Ge | r2SCAN + Boltzmann transport (3- and 4-phonon and isotope scattering) (remark: only informally compared with measurements) | phonon thermal conductivity kph at 300 K for a Casimir length of 20 nm: 8.62 W m⁻¹ K⁻¹ | phonon thermal conductivity kph at 300 K for a Casimir length of 100 nm: 19.9 W m⁻¹ K⁻¹ | phonon thermal conductivity kph at 300 K for a Casimir length of 1000 nm: 37.5 W m⁻¹ K⁻¹